First-principles data

Within rev-vdW-DF2, the clean Ni(100) surface with adsorbed methanol (associative (non-dissociative) adsorption at 1.04 nm⁻²) is found to have a minimum O-Ni distance between adsorbate O and surface Ni of 2.18 angstrom.